Task: estimate the HSE06 result for the neutral As_Sb defect in ordered InP0.25As0.5Sb0.25 (I-4, no. 82) (32-atom cell, from the pure elements) (remark: doubtful: it includes the strain energy of another functional's geometry).
Answer: formation energy -0.3 eV

Task: estimate the PBEsol+DMFT result for a (001)-oriented slab of Al4NiSc2Si2 (about 9 Å thick (on the ordered crystal's own axes)).
Answer: theoretical band gap 0.0 eV